Calculated properties

crystal & symmetry & system & functional & remark & result \\
\hline
Ni$_2$Pd$_6$Cu & Fmmm & - & r2SCAN & - & principal EFG component V$_{zz}$ at the Ni site 3.16 ×10²¹ V/m²; EFG asymmetry (Ni) 0.24; magnitude of e²qQ/h at the Ni site 12.4 MHz; highest ν$_{NQR}$(Ni) 6.24 MHz; principal EFG component V$_{zz}$ at the Cu site 0.73 ×10²¹ V/m²; EFG asymmetry (Cu) 0.65 \\
SrAu$_2$Zn$_4$ & P4$_2$/mnm & 197Au Mössbauer spectroscopy & r2SCAN & - & ΔE$_Q$(Au) 3.34 mm/s; principal EFG component V$_{zz}$ at the Au site 31.5 ×10²¹ V/m²; EFG asymmetry (Au) 0.06 \\
La$_2$SiO$_4$(CO$_3$) & P$\bar{1}$ & - & GW (G₀W₀@r2SCAN) & - & theoretical lowest direct bandgap 7.41 eV; bandgap calculated with spin–orbit coupling (SOC) 7.36 eV; theoretical smallest direct gap including spin–orbit coupling (SOC) 7.41 eV \\
Ta$_3$V$_8$Pt & R3m & - & r2SCAN & - & principal EFG component V$_{zz}$ at the Pt site 3.02 ×10²¹ V/m²; EFG asymmetry (Pt) 0.00 \\
NaCrVCl6 & P-31c & - & r2SCAN+SOC & - & orbital moment per Cr atom (M ∥ c) -0.016 Bohr magnetons; Cr orbital moment for magnetization along [1 $\bar{1}$ 0] -0.017 Bohr magnetons \\
Cs$_2$S$_2$O$_8$ & P2$_1$/c & mobile holes (h⁺) & HSE06+SOC & The holes are so heavy that they may hop rather than move in bands, which the calculation assumes & Seebeck coefficient at 900 K and a carrier concentration of 1e+18 cm⁻³ 870 μV K⁻¹; Seebeck coefficient at 900 K and a carrier concentration of 1e+19 cm⁻³ 671 μV K⁻¹; Seebeck coefficient at 900 K and a carrier concentration of 1e+20 cm⁻³ 472 μV K⁻¹; Seebeck coefficient at 900 K and a carrier concentration of 1e+21 cm⁻³ 272 μV K⁻¹ \\
V$_{12}$Si$_3$P & Pmmm & - & r2SCAN & - & K$_0$ 209 GPa \\
Ba$_2$ZrVS$_6$ & Fm$\bar{3}$m & - & r2SCAN & - & sulfur 3p band centre (filled states only, Fermi level at zero) -2.50 eV \\
ZnInGeAs$_3$ & Cm & zinc-site vacancy & HSE06 & - & (0/-1) level relative to the valence band maximum 0.03 eV; (0/-1) level's depth below the conduction band minimum 0.28 eV; (-1/-2) level relative to the valence band maximum 0.12 eV; (-1/-2) level's depth below the conduction band minimum 0.19 eV \\
Ag$_2$FeO$_4$ & Fddd & - & HSE06 & - & max abs(m) in Fe atomic spheres 3.85 Bohr magnetons; max abs(m) in Ag atomic spheres 0.37 Bohr magnetons \\
Na2TlMnO4 & P2/m & - & r2SCAN+SOC & - & magnetocrystalline anisotropy constant 0.024 MJ/m³; MCA energy 0.014 meV per magnetic atom \\
Al2WO6 & P42/mnm & - & r2SCAN+SOC & - & undoped conductivity σ divided by scattering time τ at 900 K 2.3e-05 ×10¹⁸ per Ω m s \\
NaHgAuSe$_2$ & Pccm & - & r2SCAN+rVV10 & - & principal EFG component V$_{zz}$ at the Hg site -11.5 ×10²¹ V/m²; EFG asymmetry (Hg) 0.22 \\
MoCoRu2 & P4/mmm & - & r2SCAN+SOC & - & μ$_{orb}$ of Ru (spins ∥ b) 0.027 Bohr magnetons; orbital contribution to the Ru magnetic moment with spins oriented along the a axis 0.019 Bohr magnetons \\
Ca$_3$NS & C2/c & - & r2SCAN & - & NN Ca–N separation 2.40 Å; NN Ca–S separation 2.71 Å \\
PbSe(111) on top of SrGeO$_3$(10$\bar{1}$) & - & - & r2SCAN+rVV10 with HSE06 band edges & this method missed its lab check & conduction band offset of the film with respect to the substrate -1.34 eV \\